Calculated properties

* tetragonal MoW2Nb3 in P4mm, #99, (110)-oriented surface, 6.8 Å thick film: r²SCAN electron work function 4.64 eV